Computed values

* o-ZrO2 (Pca2_1) anion-codoped with N (3.12% of the anion sites) and Cl (3.12% of the anion sites), Zr32O60N2Cl2 supercell, cell shape and volume relaxed to zero stress: r2SCAN+rVV10 mean net Bader charge of Zr 2.67 e, mean net Bader charge of O -1.34 e, mean net Bader charge of N -1.66 e, mean net Bader charge of Cl -0.70 e